Computed values

[r²SCAN+rVV10] substrate-free Hf0.5Zr0.5O2 film with a thickness of 8 cation layers, cut parallel to the (110) plane of the polar Pca21 crystal, [001] polar axis, Hf and Zr on alternating atomic planes, H2O adsorbed on both surfaces at 2 per 37 Å² each (remark: not checked against measurements; sensitive to the arrangement of H): mean bond length of OH bound to 3 cations (at the face with the lower vacuum level) = 2.26 Å, mean Bader charge of OH bound to 3 cations (at the face with the lower vacuum level) = -0.68 e
[optB88-vdW//rev-vdW-DF2] H loss from adsorbed cyclopentadienyl to give cyclo[CCHCHCHCH]* and H* on Si-terminated CoSi2(111) (remark: the same calculation in rev-vdW-DF2 missed its lab check): activation barrier from the adsorbed reactant = 0.81 eV
[DFT-r2SCAN] O vacancy holding one H in amorphous In-Zn oxide (In:Zn = 1:3), charge state +1, H bonded to Zn (1.67 Å) and In (2.02 Å), closest O 2.77 Å away from H (remark: a learned potential made the glass; this method's wavenumbers just missed their lab check): highest harmonic wavenumber of H = 1458 cm-1, Bader charge of H = -0.47 e
[TASK on r²SCAN geometries] O-site-doped ZnO (P63mc, [Br]/([Br]+[O]) = 6.25%, N_Br = 2.6×10²¹ cm⁻³), neutral dopants in a periodic supercell, undoped r2SCAN lattice parameters, without SOC (remark: not checked against measurements): dopant scattering potential for electrons (rms matrix element times cell volume, between states 0.60 Å⁻¹ apart and 1.05 eV from the band edge) = 88 eV Å³
[DFT-HSE06] Ga_Se point defect in suspended monolayer 2H-WSe2 (remark: such values missed their lab check): transition level above valence band (-1/-2) = 2.57 eV, transition level below conduction band (-1/-2) = -0.49 eV, transition level relative to the vacuum level (-1/-2) = -2.90 eV
[DFT-r2SCAN] Cu in Fm-3m, Al on Cu's site (remark: not checked against measurements): solution energy (against bulk Al) = -0.73 eV
[PBE0-D3(BJ)//ωB97X-D3(BJ)] gas-phase ion-pair formation e⁻ + SiMeCl → SiMe⁺ + Cl⁻ + e⁻ (remark: not checked against measurements): thermochemical threshold energy at 0 K = 8.07 eV
[transition-state theory on r²SCAN+rVV10] CH2-bridged OSG (SiCOH) with CH2 at 25% of the bridging sites (modeled as Si32C16O48H32), one He atom, at the bottleneck of one simulation cell, within a ring of 7 Si and 7 O, centered 2.46 Å from the nearest atom of the unperturbed glass, shortest contact He···O 2.52 Å (remark: not checked against measurements; the glass is a bond-switching model; uncertain by an order of magnitude or more; a real film may be far more permeable): log10 of the permeability in mol/(m s Pa) (that cell's, dilute gas, 25 °C) = -14.7, log10 of the permeability in mol/(m s Pa) (that cell's, dilute gas, 200 °C) = -14.1, log10 of the permeability in mol/(m s Pa) (that cell's, dilute gas, 400 °C) = -13.7
[DFT (LDA)] P42/nmc tetragonal Hf0.5Zr0.5O2, La on 12.5% of cation sites, compensating O vacancies on 3.12% of O sites, polar-phase (001) in-plane lattice, ε∥ = -2%, this phase in its lowest-energy epitaxial orientation, single quasirandom Hf14Zr14La4O62 supercell (remark: not checked against measurements; the tetragonal cell is distorted, and is tetragonal only on average): shortest edge of the pseudocubic cell = 4.966 Å, middle edge of the pseudocubic cell = 5.123 Å, longest edge of the pseudocubic cell = 5.164 Å
[ωB97X-D3(BJ)] gas-phase reaction between WOCl4 and HI yielding the addition product W(OH)Cl4I: H-I distance (broken bond, in the product) = 2.87 Å, H-I Mayer bond order (broken bond, in the product) = 0.00, W-I distance (new bond in the product) = 2.69 Å, W-I Mayer bond order (new bond in the product) = 1.05, H-O distance (new bond in the product) = 0.97 Å, H-O Mayer bond order (new bond in the product) = 0.91
[r²SCAN+rVV10] chlorine adatom on a clean aluminum (111) surface, areal density of adsorbates: 0.91 nm⁻²: shortest bond from adsorbate Cl to surface Al = 2.19 Å
[LAK] NbNiSi in Pnma, orthorhombic, r2SCAN-relaxed structure, b < a < c: ballistic conductance per area (across the (001) plane) = 0.405 ×10¹⁵ S/m², ballistic conductance per area (across the (100) plane) = 0.497 ×10¹⁵ S/m², ballistic conductance per area (across the (010) plane) = 0.337 ×10¹⁵ S/m², ballistic conductance per area (across the (110) plane) = 0.372 ×10¹⁵ S/m², ballistic conductance per area (across the (101) plane) = 0.458 ×10¹⁵ S/m², ballistic conductance per area (across the (011) plane) = 0.359 ×10¹⁵ S/m²
[r²SCAN+rVV10] a-Al2O3 with a surface OH coverage of 7.2 per nm², Hf(NO3)4 adsorbed, 1.11 nm² supercell (remark: not checked against measurements; includes a surface proton's move; one patch of a glass that a learned potential made; the slab has a lower form): molecular adsorption energy (negative if bound) = -2.38 eV
[RPBE] YPd2Si2 in I4/mmm, tetragonal (remark: not checked against measurements): Fermi surface area summed over both spins = 26.6 Å⁻², mean Fermi velocity = 6.61 ×10⁵ m/s, density of states at the Fermi level = 0.457 states/(eV atom)
[HSE06 ΔSCF on r²SCAN geometries] a-InGaZnO4 model prepared by cooling at 3 K/ps, O atom (neighbours Ga at 1.86 Å (which has 4 O), Ga at 1.98 Å (5 O), In at 2.23 Å (5 O), In at 2.26 Å (5 O); 2.31 Å from the defect) at an O vacancy holding one H (charge +1; as H on metal; the missing O was bonded to 3 In; nearest metals In at 1.9 Å, In at 2.2 Å, In at 2.3 Å, Ga at 2.9 Å and Ga at 3.5 Å) (remark: not checked against measurements; a learned potential made the glass; without the cell's charged background, about 0.2 eV higher per unit of positive charge): core-level O 1s binding-energy shift (relative to its element's mean in the defect-free film) = 0.56 eV
[LAK on r²SCAN geometries] amorphous multicomponent oxide with In, Ga and Zn cations in a mole ratio of 4:1:1, O atom (bonded to 3 In and 1 Ga; 2.87 Å from the defect) at interstitial H (charge +1; as a hydroxyl; nearest metals Ga at 2.4 Å, In at 2.6 Å, In at 2.6 Å, In at 2.9 Å and Ga at 3.2 Å) (remark: such values missed their lab check; a learned potential made the glass): quadrupole coupling C_Q of ¹⁷O = -3.34 MHz
[LAK on r²SCAN geometries] amorphous multicomponent oxide with In, Ga and Zn cations in a mole ratio of 5:1:6, Zn atom (bonded to 4 O; to 5 O without the defect; 2.03 Å from the defect) at an O vacancy (charge +2; the missing O was bonded to 1 In, 1 Ga and 2 Zn; nearest metals Zn at 2.0 Å, Ga at 2.1 Å, In at 2.3 Å, Zn at 2.8 Å and Zn at 3.0 Å) (remark: such values missed their lab check; a learned potential made the glass): quadrupole coupling C_Q of ⁶⁷Zn = 18.3 MHz
[r²SCAN ΔSCF] amorphous multicomponent oxide with In, Ga and Zn cations in a mole ratio of 1:1:2, O atom (neighbours Zn at 1.93 Å (which has 4 O), In at 2.08 Å (5 O), In at 2.17 Å (6 O); 3.85 Å from the defect) at an O vacancy holding two H (charge 0; as two H on metals; the missing O was bonded to 3 In and 1 Zn; nearest metals In at 2.1 Å, Zn at 2.3 Å, In at 2.5 Å, In at 2.6 Å and Zn at 3.4 Å) (remark: not checked against measurements; a learned potential made the glass; includes a lasting rearrangement of the glass): core-level O 1s binding-energy shift (relative to its element's mean in the defect-free film) = -0.81 eV
[DFT-r2SCAN] amorphous Ga-Zn-O with Ga:Zn = 1:1, O atom (bonded to 1 Ga and 3 Zn at 1.89 to 2.05 Å), defect-free, melt-quenched sample 1 (remark: such values missed their lab check; a learned potential made the glass): quadrupole coupling C_Q of ¹⁷O = 2.49 MHz, field-gradient asymmetry η = 0.25
[r²SCAN+rVV10] calcium-doped HfO2 in the polar Pca2_1 phase, Ca on 6.25% of cation sites with compensating V_O on 3.12% of O sites, one Hf30Ca2O62 quasi-random supercell as a single-domain (001) film, equibiaxial strain of +2%, Voigt axes set with 1 on the long axis and 3 on the polarization vector counted from the fluorite structure (remark: not checked against measurements): elastic constant C11 = 259 GPa, elastic constant C22 = 351 GPa, elastic constant C33 = 348 GPa, elastic constant C23 = 106 GPa, elastic constant C13 = 76 GPa, elastic constant C12 = 79 GPa
[rev-vdW-DF2] TiF4 in Pnma, orthorhombic (remark: has imaginary modes): shortest F-F distance = 2.570 Å, shortest F-Ti distance = 1.745 Å
[PBE0-D3(BJ)/SMD//B3LYP-D4 with no outer waters] the aqueous equilibrium [Zn(H2O)6]²⁺ + C6H5O7³⁻ ⇌ [Zn(C6H5O7)(H2O)3]⁻ + 3 H2O, ligand, in any protonation state: citrate (remark: the same calculation in ωB97M-V/SMD missed its lab check; the method's mean absolute error on like measurements is 8.8 log units): log10 of the binding constant at 25 °C = 20.2
[r²SCAN-D4//ωB97X-D3(BJ)] W(CF3)F4⁻ formation by electron attachment to gas-phase W(CF3)F5 with loss of a neutral fluorine atom (remark: not checked against measurements): thermochemical threshold energy at 0 K = 2.04 eV
[BEEF-vdW on rescaled rev-vdW-DF2 geometries] Ag substituting for one Mo atom at a depth of 5.0 Å in Si-terminated tetragonal MoSi2(112) (remark: the same calculation in rev-vdW-DF2 missed its lab check on pure metals): substitution energy (Ag taken from solid Ag, Mo returned to solid Mo) = 3.93 eV
[B2GP-PLYP-D3(BJ)//ωB97X-D3(BJ)] reaction Si2F6(g) + e⁻ → SiF3⁺(g) + SiF3(g) + 2e⁻, parent molecule: hexafluorodisilane (remark: not checked against measurements): thermochemical threshold energy at 0 K = 12.73 eV
[ωB97X-D3(BJ)] gas-phase addition reaction Ir[MeC(NMe)2](CO)2 + NH3 → IrH[MeC(NMe)2](NH2)(CO)2, Me-amd: N,N'-dimethylacetamidinate: N-H distance (broken bond, in the product) = 2.57 Å, N-H Mayer bond order (broken bond, in the product) = 0.03, Ir-N distance (new bond in the product) = 2.06 Å, Ir-N Mayer bond order (new bond in the product) = 0.79, Ir-H distance (new bond in the product) = 1.59 Å, Ir-H Mayer bond order (new bond in the product) = 0.87
[transition-state theory on HSE06-D3(BJ)//r²SCAN+rVV10] methyl-functionalized amorphous SiO2 (model of SiOCH) with 2.8 Si-CH3/nm² and 1.4 OH/nm², reaction RuCpEt(CO)2 → Ru(C5H5)Et(CO)* + CO (RuCpEt(CO)2 = dicarbonyl(cyclopentadienyl)(ethyl)ruthenium) at a full inhibitor layer of acetic acid (bound by AcOH + OH* → C2H3O2* + H2O; 0.7 per nm²), at a gas pressure of 10 Pa, in a 1.45 nm² simulation cell (remark: not checked against measurements; from a constrained structure, not a true saddle; one patch of a glass that a learned potential made; the slab may have a lower form; with estimated vibrations): log10 of the net rate per site in s⁻¹, ignoring competing reactions (150 °C) = -21.9, log10 of the net rate per site in s⁻¹, ignoring competing reactions (250 °C) = -18.0, log10 of the net rate per site in s⁻¹, ignoring competing reactions (350 °C) = -15.4
[LAK on r²SCAN geometries] Ga2O3 (amorphous), O atom (bonded to 3 Ga; 3.51 Å from the defect) at an O vacancy holding two H (charge 0; as two H on metals; the missing O was bonded to 4 Ga; nearest metals Ga at 1.8 Å, Ga at 2.1 Å, Ga at 2.2 Å, Ga at 2.3 Å and Ga at 3.2 Å) (remark: such values missed their lab check; a learned potential made the glass): quadrupole coupling C_Q of ¹⁷O = 6.67 MHz
[HSE06 on r²SCAN+rVV10 geometries] tetragonal (P42/nmc) Hf0.5Zr0.5O2 with Ti on 3.12% of the cation sites, stress-free, one quasi-random Zr16Hf15TiO64 cell (remark: not checked against measurements): calculated band gap (counting any defect levels) = 5.23 eV
[transition-state theory on rev-vdW-DF2//r²SCAN+rVV10] a-HfO2 with a surface OH coverage of 6.7 per nm², reaction O-H* + HfI4 → O-HfI3* + HI at a full inhibitor layer of trimethoxy(propyl)silane (bound by Si(nPr)(OMe)3 + H* → SiC5H13O2* + CH4O; 2.5 per nm²), less one molecule per cell,, at a gas pressure of 10 Pa, in a 1.19 nm² simulation cell (remark: not checked against measurements; from a constrained structure, not a true saddle; one patch of a glass that a learned potential made; the constraint may raise the top; the true top may be higher; with estimated vibrations): log10 of the net rate per site in s⁻¹, ignoring competing reactions (150 °C) = -0.1, log10 of the net rate per site in s⁻¹, ignoring competing reactions (250 °C) = -0.4, log10 of the net rate per site in s⁻¹, ignoring competing reactions (350 °C) = -0.7
[DD-RSH-CAM] hexagonal BN, B-site Mg: distance from the Mg atom to its nearest neighbour, N (charge +1) = 1.96 Å, displacement of the Mg atom from the lattice site (charge +1) = 1.27 Å, distance from the Mg atom to its nearest neighbour, N (charge 0) = 1.89 Å, displacement of the Mg atom from the lattice site (charge 0) = 1.14 Å, distance from the Mg atom to its nearest neighbour, N (charge -1) = 1.86 Å, displacement of the Mg atom from the lattice site (charge -1) = 1.02 Å
[r²SCAN+rVV10 on rescaled rev-vdW-DF2 geometries] Si-terminated C54 TiSi2(111) slab with Ru substituted at one Si site 3.1 Å below the surface, a < b < c setting (remark: the same calculation in rev-vdW-DF2 missed its lab check on pure metals; the clean surface is partly reconstructed): substitution energy (Ru taken from solid Ru, Si returned to solid Si) = 0.59 eV, segregation energy (from the like site 4.4 Å deep, negative if this site is favored) = -0.46 eV